First-principles data

monoclinic MoHfGaAlO8 (space group #8), +2.4% (010) biaxial strain by PBEsol (remark: doubtful) -> directionally averaged hole effective mass (harmonic mean) 6.003 m_e
tetragonal Co2BaB2O6 (space group #140) by r2SCAN -> total magnetic moment per atom 0.00 Bohr magnetons per atom
SnHfS2Se2, 2D slab, -1.5% in-plane uniaxial strain perpendicular to the shortest lattice vector by HSE06 -> calculated VBM–CBM gap 0.26 eV
CeTe3, 2D slab, under an in-plane biaxial strain of +2% by r2SCAN+rVV10 -> calculated VBM–CBM gap 0.00 eV
wurtzite AlSb, +2.25% (0001) biaxial strain by GW (G₀W₀@PBE) -> calculated VBM–CBM gap 1.25 eV [experiment: unstrained AlSb (F-43m): band gap 1.58 eV (indirect)]
orthorhombic CoPtGeSi (space group #26), -4.5% [100] uniaxial strain, lateral dimensions fixed by revPBE -> density of states within about 0.2 eV of the Fermi energy 0.290 states/eV per atom
rhombohedral Bi2MnP2I2 (space group #166), -1.5% (0001) biaxial strain by LDA -> maximum site-projected spin moment 3.910 Bohr magnetons, strain energy 3.323 meV per atom, mean biaxial stress (tension positive) -1.354 GPa
monoclinic Ge4SSe2Te (space group #6), -1% (001) biaxial strain by LDA+SOC -> average electron effective mass 0.22 m_e